DFT results

crystal & system & method & remark & A_iso(⁶⁹Ga) [MHz] & anisotropic part (A∥ − a_iso)/2 of the ⁶⁹Ga hyperfine interaction [MHz] \\
\hline
wurtzite gallium mononitride & defect pair of a Ga monovacancy and a Sc-for-Ga substitution (V_Ga–Sc_Ga), charge 0, spin 3/2, about Cs symmetry, nucleus: Ga with 4 N at 1.92 to 1.94 Å, 3.9 Å from the atom with the most spin, mean of 2 alike & r2SCAN on HSE06 geometries & the isotropic part lacks core polarization; in a test radical the isotropic part was over 25% off the all-electron value & -33.1 & -0.25 \\
4H-carborundum & defect pair of interstitial H and a Ga-for-Si substitution (H_i–Ga_Si), 4H polytype, charge -1, spin 1/2, on the quasi-cubic site of Si, about Cs symmetry, nucleus: Ga with 4 C at 1.99 to 2.01 Å, part of the defect, 2.42 Å from the atom with the most spin & HSE06 & this charge is never the stable one; the isotropic part lacks core polarization & 74.2 & 3.78 \\